Crystal & Symmetry & Case & experiment & Theory & Remark & Result \\
\hline
B2 AlPd & - & -0.5% biaxial strain parallel to (110) & - & MACE-MPA-0 (machine-learned potential) & - & strain energy 0.543 meV per atom; average of the two in-plane principal stresses (tension taken as positive) -1.226 GPa \\
ScSbSeTe2 & - & sheet, -1.2% biaxial strain in its plane & - & revPBE & - & theoretical direct gap Eg,dir 1.016 eV \\
delta′-niobium(III) nitride & - & - & NbN (phase not stated): formation enthalpy = -59 kcal/mol (298 K) & PBEsol & doubtful: it includes the strain energy of another functional's geometry & enthalpy of formation -1.35 eV per atom \\
CuCo2AlO4 & C2/m & at 3 GPa & - & LDA & - & DOS within ~0.2 eV of EF 0.320 states/eV per atom \\
MnFePdPt & Pmm2 & - & - & PET-OMat-S (machine-learned potential) & not the ground state; without LO-TO splitting & top zone-centre optical mode 225 1/cm \\
SnReS2Se2 & P3m1 & - & - & PBE+D3(BJ) & - & total DOS at the Fermi energy 0.481 states/eV per atom \\
Tl3FeY10 & P63/mmc & - & - & PBE & - & largest atomic spin magnetic moment 0.000 μB \\
Ni2AlGe & Fm-3m & - & - & PBE & - & enthalpy of formation -0.38 eV per atom \\
Nb2Ti3HfN6 & P3m1 & - & - & MACE-MPA-0 (machine-learned potential) & - & bulk modulus B0 277 GPa \\
PtCo3Fe2 & Cmmm & uniaxially strained by -1% along [001] & - & PBEsol & - & theoretical Eg 0.00 eV \\
CdSe & P63/mmc & - & - & PBE & - & DOS within ~0.2 eV of EF 0.021 states/eV per atom; energy relative to wurtzite 176.4 meV per atom \\
ScN & P63/mmc & started as NiAs type & - & PBE & - & shear modulus (VRH average) 120.6 GPa; polycrystalline Young's modulus (Hill) 297.4 GPa; relative energy (rocksalt phase = 0) 335.4 meV per atom; Poisson's ratio (Voigt–Reuss–Hill average) 0.232; longitudinal sound velocity vl (polycrystalline) 9.176 km s⁻¹; polycrystalline transverse sound velocity 5.418 km s⁻¹ \\
WSnPtSe6 & P3m1 & - & - & rev-vdW-DF2 & - & mean atomic volume 22.9 Å^3/atom \\
Ge2SbScTe5 & P3m1 & uniaxially strained by +1% along [1-100] & - & LDA & - & theoretical direct gap Eg,dir 0.379 eV \\
CuSeO4 & Cmcm & +0.75% uniaxial strain along [100] & - & PBEsol & - & maximum first-shell O–neighbour separation r_max 1.703 Å; mean strain normal to the load axis -0.298 % \\
GaInCu2Co2 & P-6m2 & - & - & MACE-MPA-0 (machine-learned potential) & - & single-crystal elastic constant C44 34.86 GPa \\
Zr3PbO4F6 & Fm-3m & -1.5% biaxial strain parallel to (001) & - & CHGNet 0.3.0 (machine-learned potential) & - & mean atomic volume 12.0 Å^3/atom \\
titanium orthosilicate & Imm2 & - & - & PBEsol+U & doubtful & hole effective mass mh* harmonically averaged over directions 1.733 mₑ \\
AlIn2P2As & P3m1 & ε_biax = +3% in the (0001) plane, all other strains zero & - & LDA & - & theoretical Eg 0.35 eV \\
wurtzite AlAs & P63mc & - & AlAs (zincblende, F-43m): smallest direct gap = 3.14 eV (300 K, transmission) & PBE+D3(BJ) & - & theoretical direct gap Eg,dir 1.791 eV \\
TiNb4CN4 & R3m & under 7.5 GPa pressure & - & r2SCAN+D3(BJ)-ATM & - & DOS within ~0.2 eV of EF 0.410 states/eV per atom \\
Cd6S4SeTe & P3m1 & - & - & PBEsol & - & ρ 5.256 g/cc; ⟨dNN⟩ 2.549 Å; unit-cell edge length a 4.213 Å; c-axis lattice parameter 20.75 Å; average nearest-neighbor distance at the 4-coordinate Cd site 2.588 Å \\
Mo4SeTe7 & P3m1 & - & - & optB88-vdW & doubtful: it includes the strain energy of another functional's geometry & enthalpy of formation -0.21 eV per atom \\
wurtzite aluminium nitride & - & +1% biaxial strain parallel to (0001) & - & PBE & - & strain energy 2.851 meV per atom; average of the two in-plane principal stresses (tension taken as positive) 4.289 GPa \\